Calculated properties

[DFT (LDA)] rutile-phase TiO2, single-domain P42/mnm phase at 0 K, (001) thin film with -3% in-plane biaxial strain, axes as in undistorted rutile, a ≤ b, strain held fixed (remark: the same calculation in r2SCAN+rVV10 missed its lab check; undoped rutile TiO2 comes out much too soft): permittivity between fields of ±1 MV/cm (normal to the film) = 190, polarization induced by 1 MV/cm (normal to the film) = 16.70 μC/cm², energy density stored at 1 MV/cm (normal to the film) = 8.09 J/cm³
[DFT-PBEsol] Al-substituted rutile TiO2 (8-f.u. supercell, 2 Al_Ti, 1 oxygen vacancy), lowest in energy of the configurations sampled, (001) film fully strained on RuO2, Cm structure, undistorted rutile axes a ≤ b, monodomain at 0 K with strain held fixed (remark: the same calculation in r2SCAN+rVV10 missed its lab check; undoped rutile TiO2 comes out much too soft): permittivity between fields of ±1 MV/cm (normal to the film) = 71.0, polarization induced by 1 MV/cm (normal to the film, in the stiffer sense) = 5.83 μC/cm², energy density stored at 1 MV/cm (normal to the film, in the stiffer sense) = 2.80 J/cm³
[DFT (LDA)] rock-salt MgO with 1 Be for Mg in 16 formula units, (111) film at -1% biaxial strain, space group Cm, pseudocubic axes a ≤ b ≤ c, single domain at 0 K and fixed strain (remark: not checked against measurements; r2SCAN+rVV10 misses the rise in permittivity seen in real (Be,Mg)O films): permittivity between fields of ±1 MV/cm (normal to the film) = 10.4, polarization induced by 1 MV/cm (normal to the film, in the stiffer sense) = 0.83 μC/cm², energy density stored at 1 MV/cm (normal to the film, in the stiffer sense) = 0.41 J/cm³
[r2SCAN+rVV10 with PBEsol's Born charges and ε∞] Ruddlesden-Popper phase Ba4Sn3O10, stress-free, space group I4/mmm, the ideal Ruddlesden-Popper cell's axes a ≤ b, single domain at 0 K and fixed strain (remark: not checked against measurements): permittivity between fields of ±1 MV/cm (along b) = 18.4, polarization induced by 1 MV/cm (along b) = 1.54 μC/cm², energy density stored at 1 MV/cm (along b) = 0.77 J/cm³
[DFT (LDA)] 8-formula-unit perovskite BaTiO3 cell containing 1 Ca in place of Ti and 1 vacant O site, lowest-energy configuration found, zero stress, space group Pm, pseudocubic axes a ≤ b ≤ c, single-domain response at 0 K and constant strain (remark: the same calculation in r2SCAN+rVV10 missed its lab check; a lower form of the perovskite cell exists; functionals give different space groups; the cell is polar, so this may be a frozen ferroelectric's response): permittivity between fields of ±1 MV/cm (along a) = 122, polarization induced by 1 MV/cm (along a) = 10.75 μC/cm², energy density stored at 1 MV/cm (along a) = 3.94 J/cm³
[r2SCAN+rVV10 with PBEsol's Born charges and ε∞] rutile-phase TiO2 with 1 substitutional Ge on the Ti sublattice per 8-formula-unit supercell, coherent (110) epilayer on RuO2, Cm symmetry, axes referred to the ideal rutile cell, a ≤ b, monodomain, constant-strain response at 0 K (remark: this method missed its lab check; for one orientation of the dopants; the cell is polar, so this may be a frozen ferroelectric's response; undoped rutile TiO2 comes out much too soft): permittivity between fields of ±1 MV/cm (normal to the film) = 143, polarization induced by 1 MV/cm (normal to the film, in the stiffer sense) = 10.37 μC/cm², energy density stored at 1 MV/cm (normal to the film, in the stiffer sense) = 4.67 J/cm³
[DFT-PBEsol] perovskite-type CaHfO3, single-domain (001) film, 0% biaxial epitaxial strain, Pnma, apc ≤ bpc, at 0 K and constant strain (remark: not checked against measurements; functionals give different space groups): permittivity between fields of ±1 MV/cm (normal to the film) = 25.6, polarization induced by 1 MV/cm (normal to the film) = 2.18 μC/cm², energy density stored at 1 MV/cm (normal to the film) = 1.09 J/cm³
[DFT (LDA)] 4-formula-unit SrTiO3 perovskite supercell with 1 Zr substituted for Ti, (111) film at +2% biaxial strain, space group P1, pseudocubic axes a ≤ b ≤ c, single domain at 0 K and fixed strain (remark: the same calculation in r2SCAN+rVV10 missed its lab check; for one orientation of the dopants; seems to include a switch that may be irreversible; the cell is polar, so this may be a frozen ferroelectric's response; omits the quantum motion that keeps real SrTiO3 non-polar): permittivity between fields of ±1 MV/cm (normal to the film) = 195, polarization induced by 1 MV/cm (normal to the film, in the stiffer sense) = 17.11 μC/cm², energy density stored at 1 MV/cm (normal to the film, in the stiffer sense) = 5.40 J/cm³
[DFT (LDA)] Ruddlesden-Popper phase Sr2SnO4, stress-free, space group P42/ncm, the ideal Ruddlesden-Popper cell's axes a ≤ b, single domain at 0 K and fixed strain (remark: not checked against measurements): permittivity between fields of ±1 MV/cm (along b) = 15.6, polarization induced by 1 MV/cm (along b) = 1.29 μC/cm², energy density stored at 1 MV/cm (along b) = 0.65 J/cm³
[DFT-PBEsol] rutile TiO2/HfO2 (110) superlattice, 3 and 1 cation planes in turn, stress-free, space group Pm, the ideal rutile cell's axes a ≤ b, single domain at 0 K and fixed strain (remark: the same calculation in r2SCAN+rVV10 missed its lab check; the rutile cell can't hold a distortion that may lower it; the cell is polar, so this may be a frozen ferroelectric's response; undoped rutile TiO2 comes out much too soft): permittivity between fields of ±1 MV/cm (normal to the layers) = 89.2, polarization induced by 1 MV/cm (normal to the layers) = 7.81 μC/cm², energy density stored at 1 MV/cm (normal to the layers) = 3.85 J/cm³
[DFT (LDA)] 4-formula-unit perovskite SrTiO3 cell containing 2 Sc in place of Ti and 1 vacant O site, single-domain Cm phase, lowest-energy configuration sampled, clamped at its stress-free lattice, 0 K, pseudocubic axes ordered a ≤ b ≤ c (remark: the same calculation in r2SCAN+rVV10 missed its lab check; the cell is polar, so this may be a frozen ferroelectric's response; omits the quantum motion that keeps real SrTiO3 non-polar): permittivity between fields of ±1 MV/cm (along c) = 30.6, polarization induced by 1 MV/cm (along c, in the stiffer sense) = 2.61 μC/cm², energy density stored at 1 MV/cm (along c, in the stiffer sense) = 1.30 J/cm³, polarization induced by 1 MV/cm (along c, in the softer sense) = 2.63 μC/cm², energy density stored at 1 MV/cm (along c, in the softer sense) = 1.32 J/cm³
[DFT (LDA)] Hf-alloyed anatase TiO2 with 1 Hf on the Ti sublattice per 16 formula units, stress-free, space group P-4m2, the ideal anatase cell's axes a ≤ b, single domain at 0 K and fixed strain (remark: the same calculation in r2SCAN+rVV10 missed its lab check): permittivity between fields of ±1 MV/cm (along b) = 55.1, polarization induced by 1 MV/cm (along b) = 4.79 μC/cm², energy density stored at 1 MV/cm (along b) = 2.37 J/cm³
[r2SCAN+rVV10 with PBEsol's Born charges and ε∞] perovskite SrTiO3 with 2 La for Sr and 1 Sr vacancy in 4 formula units, lowest arrangement found, stress-free, space group Amm2, pseudocubic axes a ≤ b ≤ c, single domain at 0 K and fixed strain (remark: this method missed its lab check; the cell is polar, so this may be a frozen ferroelectric's response; omits the quantum motion that keeps real SrTiO3 non-polar): permittivity between fields of ±1 MV/cm (along a) = 183, polarization induced by 1 MV/cm (along a) = 16.07 μC/cm², energy density stored at 1 MV/cm (along a) = 6.13 J/cm³
[r2SCAN+rVV10 with PBEsol's Born charges and ε∞] rutile TiO2 with 1 In for Ti and 1 P for Ti in 8 formula units, lowest arrangement found, stress-free, space group Cm, the ideal rutile cell's axes a ≤ b, single domain at 0 K and fixed strain (remark: this method missed its lab check; the field probably drives it into or near another form; the cell is polar, so this may be a frozen ferroelectric's response; undoped rutile TiO2 comes out much too soft): permittivity between fields of ±1 MV/cm (along b) = 138, polarization induced by 1 MV/cm (along b, in the stiffer sense) = 7.69 μC/cm², energy density stored at 1 MV/cm (along b, in the stiffer sense) = 3.63 J/cm³, polarization induced by 1 MV/cm (along b, in the softer sense) = 16.61 μC/cm², energy density stored at 1 MV/cm (along b, in the softer sense) = 9.16 J/cm³
[DFT (LDA)] perovskite-type LaGaO3, stress-free Pnma structure, pseudocubic axes a ≤ b ≤ c, single domain, 0 K, constant strain (remark: not checked against measurements): permittivity between fields of ±1 MV/cm (along c) = 26.6, polarization induced by 1 MV/cm (along c) = 2.26 μC/cm², energy density stored at 1 MV/cm (along c) = 1.13 J/cm³
[DFT (LDA)] anatase TiO2 with 2 Al for Ti and 1 O vacancy in 8 formula units, one quasi-random cell, stress-free, space group P-1, the ideal anatase cell's axes a ≤ b, single domain at 0 K and fixed strain (remark: the same calculation in r2SCAN+rVV10 missed its lab check; the anatase cell is partly reconstructed; its symmetry isn't settled): permittivity between fields of ±1 MV/cm (along b) = 20.5, polarization induced by 1 MV/cm (along b) = 1.73 μC/cm², energy density stored at 1 MV/cm (along b) = 0.87 J/cm³
[DFT (LDA)] perovskite BaTiO3, (111) film at 0% biaxial strain, space group R3m, pseudocubic axes a ≤ b ≤ c, single domain at 0 K and fixed strain (remark: the same calculation in r2SCAN+rVV10 missed its lab check; functionals give different space groups; seems to include a switch that may be irreversible; the cell is polar, so this may be a frozen ferroelectric's response): permittivity between fields of ±1 MV/cm (normal to the film) = 202, polarization induced by 1 MV/cm (normal to the film, in the stiffer sense) = 11.56 μC/cm², energy density stored at 1 MV/cm (normal to the film, in the stiffer sense) = 6.66 J/cm³
[r2SCAN+rVV10 with PBEsol's Born charges and ε∞] rutile TiO2 with 2 Y for Ti and 1 O vacancy in 8 formula units, lowest arrangement found, (110) film at 0% biaxial strain, space group Imm2, the ideal rutile cell's axes a ≤ b, single domain at 0 K and fixed strain (remark: this method missed its lab check; for one orientation of the dopants; undoped rutile TiO2 comes out much too soft): permittivity between fields of ±1 MV/cm (normal to the film) = 13.6, polarization induced by 1 MV/cm (normal to the film) = 1.12 μC/cm², energy density stored at 1 MV/cm (normal to the film) = 0.56 J/cm³
[DFT (LDA)] anatase TiO2 with 1 Si for Ti in 16 formula units, stress-free, space group P-4m2, the ideal anatase cell's axes a ≤ b, single domain at 0 K and fixed strain (remark: the same calculation in r2SCAN+rVV10 missed its lab check): permittivity between fields of ±1 MV/cm (along b) = 45.4, polarization induced by 1 MV/cm (along b) = 3.94 μC/cm², energy density stored at 1 MV/cm (along b) = 1.96 J/cm³
[DFT-PBEsol] perovskite-type LaAlO3, (110) film at -2% biaxial strain, space group Imma, pseudocubic axes a ≤ b, single domain at 0 K and fixed strain (remark: not checked against measurements): permittivity between fields of ±1 MV/cm (normal to the film) = 24.2, polarization induced by 1 MV/cm (normal to the film) = 2.05 μC/cm², energy density stored at 1 MV/cm (normal to the film) = 1.03 J/cm³
[r2SCAN+rVV10 with PBEsol's Born charges and ε∞] rutile TiO2 supercell (8 formula units) with 1 P substituting for Ti and 1 N for O, configuration: lowest energy found, geometry: stress-free, space group: P1, axes: ideal rutile with a ≤ b, single domain, 0 K, fixed strain (remark: this method missed its lab check; the cell is polar, so this may be a frozen ferroelectric's response; undoped rutile TiO2 comes out much too soft): permittivity between fields of ±1 MV/cm (along b) = 79.3, polarization induced by 1 MV/cm (along b, in the stiffer sense) = 6.51 μC/cm², energy density stored at 1 MV/cm (along b, in the stiffer sense) = 3.19 J/cm³, polarization induced by 1 MV/cm (along b, in the softer sense) = 7.36 μC/cm², energy density stored at 1 MV/cm (along b, in the softer sense) = 3.74 J/cm³
[DFT-PBEsol] Hf-alloyed anatase TiO2 with 4 Hf on the Ti sublattice per 8 formula units, SQS, no configurational averaging, zero-stress cell, space group: P21, axes: ideal anatase, a ≤ b, single domain, strain-clamped, 0 K (remark: the same calculation in r2SCAN+rVV10 missed its lab check; seems to include a switch that may be irreversible; the cell is polar, so this may be a frozen ferroelectric's response): permittivity between fields of ±1 MV/cm (along b) = 87.4, polarization induced by 1 MV/cm (along b, in the stiffer sense) = 3.29 μC/cm², energy density stored at 1 MV/cm (along b, in the stiffer sense) = 1.52 J/cm³, polarization induced by 1 MV/cm (along b, in the softer sense) = 12.00 μC/cm², energy density stored at 1 MV/cm (along b, in the softer sense) = 2.14 J/cm³
[DFT-PBEsol] 4-formula-unit SrTiO3 perovskite supercell with 1 Zr substituted for Ti, (110) film coherently strained to SrRuO3, space group P1, pseudocubic axes a ≤ b, single domain, 0 K, constant strain (remark: the same calculation in r2SCAN+rVV10 missed its lab check; for one orientation of the dopants; seems to include a switch that may be irreversible; the cell is polar, so this may be a frozen ferroelectric's response; omits the quantum motion that keeps real SrTiO3 non-polar): permittivity between fields of ±1 MV/cm (normal to the film) = 245, polarization induced by 1 MV/cm (normal to the film, in the stiffer sense) = 19.90 μC/cm², energy density stored at 1 MV/cm (normal to the film, in the stiffer sense) = 5.66 J/cm³
[DFT (LDA)] rutile TiO2/SiO2 (100) superlattice, P2/m, 7:1 cation planes per period, zero-stress geometry, ideal rutile frame, monodomain, fixed strain, 0 K (remark: the same calculation in r2SCAN+rVV10 missed its lab check; undoped rutile TiO2 comes out much too soft): permittivity between fields of ±1 MV/cm (normal to the layers) = 68.1, polarization induced by 1 MV/cm (normal to the layers) = 5.94 μC/cm², energy density stored at 1 MV/cm (normal to the layers) = 2.95 J/cm³
[r2SCAN+rVV10 with PBEsol's Born charges and ε∞] rutile TiO2 supercell (8 formula units) with 1 Gd substituting for Ti and 1 F for O, configuration: lowest energy found, geometry: stress-free, space group: P1, axes: ideal rutile with a ≤ b, single domain, 0 K, fixed strain (remark: this method missed its lab check; the cell is polar, so this may be a frozen ferroelectric's response; undoped rutile TiO2 comes out much too soft): permittivity between fields of ±1 MV/cm (along c) = 65.4, polarization induced by 1 MV/cm (along c, in the stiffer sense) = 5.50 μC/cm², energy density stored at 1 MV/cm (along c, in the stiffer sense) = 2.70 J/cm³, polarization induced by 1 MV/cm (along c, in the softer sense) = 5.91 μC/cm², energy density stored at 1 MV/cm (along c, in the softer sense) = 2.99 J/cm³
[DFT-PBEsol] rutile-phase TiO2 with 1 substitutional Zr on the Ti sublattice per 8-formula-unit supercell, (110) film clamped to the lattice of RuO2, space group P1, the ideal rutile cell's axes a ≤ b, single domain at 0 K and fixed strain (remark: the same calculation in r2SCAN+rVV10 missed its lab check; functionals give different space groups; for one orientation of the dopants; seems to include a switch that may be irreversible; the cell is polar, so this may be a frozen ferroelectric's response; undoped rutile TiO2 comes out much too soft): permittivity between fields of ±1 MV/cm (normal to the film) = 366, polarization induced by 1 MV/cm (normal to the film, in the stiffer sense) = 30.66 μC/cm², energy density stored at 1 MV/cm (normal to the film, in the stiffer sense) = 14.54 J/cm³
[r2SCAN+rVV10 with PBEsol's Born charges and ε∞] Ruddlesden-Popper Sr3Ti2O7 with 1 La for Sr and 1 Al for Ti in 2 formula units, lowest arrangement found, stress-free, space group Amm2, the ideal Ruddlesden-Popper cell's axes a ≤ b, single domain at 0 K and fixed strain (remark: this method missed its lab check; functionals disagree on whether it's polar): permittivity between fields of ±1 MV/cm (along b) = 56.0, polarization induced by 1 MV/cm (along b) = 4.87 μC/cm², energy density stored at 1 MV/cm (along b) = 2.40 J/cm³
[DFT (LDA)] rutile-phase TiO2, (101) film strained 25% of the way to the lattice of WO2, space group P21/c, the ideal rutile cell's axes, single domain at 0 K and fixed strain (remark: the same calculation in r2SCAN+rVV10 missed its lab check; its symmetry isn't settled; undoped rutile TiO2 comes out much too soft): permittivity between fields of ±1 MV/cm (normal to the film) = 282, polarization induced by 1 MV/cm (normal to the film) = 24.88 μC/cm², energy density stored at 1 MV/cm (normal to the film) = 10.05 J/cm³
[r2SCAN+rVV10 with PBEsol's Born charges and ε∞] anatase GeO2, stress-free, space group I41/amd, the ideal anatase cell's axes a ≤ b, single domain at 0 K and fixed strain (remark: this method missed its lab check): permittivity between fields of ±1 MV/cm (along b) = 12.2, polarization induced by 1 MV/cm (along b) = 0.99 μC/cm², energy density stored at 1 MV/cm (along b) = 0.49 J/cm³
[r2SCAN+rVV10 with PBEsol's Born charges and ε∞] 8-formula-unit SrTiO3 perovskite supercell with 4 Ca substituted for Sr, one quasi-random cell, (001) film at +1% biaxial strain, space group Pm, pseudocubic axes a ≤ b, single domain at 0 K and fixed strain (remark: this method missed its lab check; the perovskite cell's tilts and polarity may come from its cation order; for one orientation of the dopants; the cell is polar, so this may be a frozen ferroelectric's response; omits the quantum motion that keeps real SrTiO3 non-polar): permittivity between fields of ±1 MV/cm (normal to the film) = 96.2, polarization induced by 1 MV/cm (normal to the film) = 8.43 μC/cm², energy density stored at 1 MV/cm (normal to the film) = 4.20 J/cm³
[DFT (LDA)] rutile TiO2 supercell (8 formula units) containing 2 oxygen vacancies and 4 Al substituting for Ti, configuration: lowest energy found, geometry: stress-free, space group: P1, axes: ideal rutile with a ≤ b, single domain, 0 K, fixed strain (remark: the same calculation in r2SCAN+rVV10 missed its lab check; the rutile cell is probably only metastable; undoped rutile TiO2 comes out much too soft): permittivity between fields of ±1 MV/cm (along b) = 26.4, polarization induced by 1 MV/cm (along b, in the stiffer sense) = 2.23 μC/cm², energy density stored at 1 MV/cm (along b, in the stiffer sense) = 1.11 J/cm³, polarization induced by 1 MV/cm (along b, in the softer sense) = 2.27 μC/cm², energy density stored at 1 MV/cm (along b, in the softer sense) = 1.13 J/cm³
[r2SCAN+rVV10 with PBEsol's Born charges and ε∞] perovskite BaZrO3, (001) film at -3% biaxial strain, space group I4/mcm, pseudocubic axes a ≤ b, single domain at 0 K and fixed strain (remark: not checked against measurements): permittivity between fields of ±1 MV/cm (normal to the film) = 66.9, polarization induced by 1 MV/cm (normal to the film) = 5.84 μC/cm², energy density stored at 1 MV/cm (normal to the film) = 2.86 J/cm³